Within r²SCAN+U, Na$_2$CoCl$_6$ (P2$_1$/c) is found to have a 3d-projected electron count per Co site in the occupied bands of 7.2, a Co 3d-band center vs. VBM (occupied states) of -3.41 eV, a 3p-projected electron count per Cl site in the occupied bands of 5.5 and a Cl 3p-band center vs. VBM (occupied states) of -1.50 eV.

HfCoRh$_2$ (P4/mmm) was studied in r²SCAN, where its 5d-projected electron count per Hf site in the occupied bands equals 3.0, its occupied Hf 5d band center relative to the Fermi level equals -3.03 eV, its 3d-projected electron count per Co site in the occupied bands equals 7.5, its occupied Co 3d band center relative to the Fermi level equals -2.64 eV, its 4d-projected electron count per Rh site in the occupied bands equals 8.4 and its occupied Rh 4d band center relative to the Fermi level equals -2.67 eV.

Within r²SCAN, Ba4Sn2F (I4/mmm) is found to have a 2p-projected electron count per F site in the occupied bands of 5.7 and an occupied F 2p band center relative to the Fermi level of -7.19 eV.

Within r²SCAN, MnAgZn$_2$ (Fm$\bar{3}$m) is found to have a 3d-projected electron count per Mn site in the occupied bands of 5.7, an occupied Mn 3d band center relative to the Fermi level of -3.35 eV, a 4d-projected electron count per Ag site in the occupied bands of 9.8, an occupied Ag 4d band center relative to the Fermi level of -5.54 eV, a 3d-projected electron count per Zn site in the occupied bands of 10 and an occupied Zn 3d band center relative to the Fermi level of -7.79 eV.

HfNiRhIn (F-43m) was studied in r²SCAN, where its 5s-projected electron count per In site in the occupied bands equals 1.1, its occupied In 5s band center relative to the Fermi level equals -6.90 eV, its 5p-projected electron count per In site in the occupied bands equals 2.5 and its occupied In 5p band center relative to the Fermi level equals -3.46 eV.

Within r²SCAN+rVV10, hexagonal Rb3Sb (P63/mmc) is found to have a 4p-projected electron count per Rb site in the occupied bands of 6.0, a Rb 4p-band center vs. VBM (occupied states) of -12.27 eV, a 5s-projected electron count per Sb site in the occupied bands of 1.8, a Sb 5s-band center vs. VBM (occupied states) of -7.24 eV, a 5p-projected electron count per Sb site in the occupied bands of 4.7 and a Sb 5p-band center vs. VBM (occupied states) of -0.37 eV.

Within r²SCAN, HfTi$_2$NiPd$_3$As$_4$ (Pm) is found to have a 5d-projected electron count per Hf site in the occupied bands of 3.2, an occupied Hf 5d band center relative to the Fermi level of -3.31 eV, a 3d-projected electron count per Ti site in the occupied bands of 2.9, an occupied Ti 3d band center relative to the Fermi level of -2.24 eV, a 3d-projected electron count per Ni site in the occupied bands of 8.9 and an occupied Ni 3d band center relative to the Fermi level of -2.09 eV.

La$_2$NiPt$_3$Sb$_4$ (P$\bar{4}$m2) was studied in r²SCAN, where its 5d-projected electron count per Pt site in the occupied bands equals 9.1, its occupied Pt 5d band center relative to the Fermi level equals -3.96 eV, its 5s-projected electron count per Sb site in the occupied bands equals 1.6, its occupied Sb 5s band center relative to the Fermi level equals -10.14 eV, its 5p-projected electron count per Sb site in the occupied bands equals 3.4 and its occupied Sb 5p band center relative to the Fermi level equals -4.09 eV.

Within r²SCAN, LaIrIn$_2$ (Cmcm) is found to have a 5d-projected electron count per La site in the occupied bands of 2.1, an occupied La 5d band center relative to the Fermi level of -2.88 eV, a 4f-projected electron count per La site in the occupied bands of 0.2, an occupied La 4f band center relative to the Fermi level of -1.83 eV, a 5d-projected electron count per Ir site in the occupied bands of 8.1 and an occupied Ir 5d band center relative to the Fermi level of -2.54 eV.

ordered Ba$_{0.5}$Ca$_{0.5}$Ag$_5$ (Pmmm) was studied in r²SCAN, where its 5p-projected electron count per Ba site in the occupied bands equals 6.0, its occupied Ba 5p band center relative to the Fermi level equals -14.15 eV, its 4d-projected electron count per Ag site in the occupied bands equals 9.9 and its occupied Ag 4d band center relative to the Fermi level equals -4.91 eV.

Within r²SCAN, Ca$_6$As$_3$O$_2$ (I4/mmm) is found to have a 4s-projected electron count per As site in the occupied bands of 1.8, an occupied As 4s band center relative to the Fermi level of -9.11 eV, a 4p-projected electron count per As site in the occupied bands of 4.8, an occupied As 4p band center relative to the Fermi level of -0.87 eV, a 2p-projected electron count per O site in the occupied bands of 5.4 and an occupied O 2p band center relative to the Fermi level of -2.77 eV.

Within r²SCAN+U, Ni3Mn2Cr(PO4)6 (P1) is found to have a 3p-projected electron count per P site in the occupied bands of 1.0, an occupied P 3p band center relative to the Fermi level of -5.45 eV, a 2p-projected electron count per O site in the occupied bands of 5.0 and an occupied O 2p band center relative to the Fermi level of -3.39 eV.